When GeBi4Te7 in P-3m1, no. 164 (biaxially strained by -3% in the (0001) plane) is calculated with GFN1-xTB (tight binding), the energy relative to the unstrained cell is 8.678 meV/atom and the mean in-plane stress, positive in tension is -1.656 GPa.
We ran DFT-PBEsol on BaPbZr2O6 in Pmm2, no. 25 (biaxially strained by -1.5% in the (100) plane) and found that its energy relative to the unstrained cell is 6.553 meV/atom and its mean in-plane stress, positive in tension is -4.834 GPa.
When strontium cerate (SrCeO3) in P3m1, no. 156 (biaxially strained by -4.5% in the (0001) plane) is calculated with PBE+U, the energy relative to the unstrained cell is 52.19 meV/atom and the mean in-plane stress, positive in tension is -12.54 GPa.
When Cr3AlB4 in Pmmm, no. 47 (uniaxially strained by +3% along [010]) is calculated with SevenNet-l3i5 (machine-learned potential), the energy relative to the unstrained cell is 7.323 meV/atom and the uniaxial stress, positive in tension is 8.996 GPa.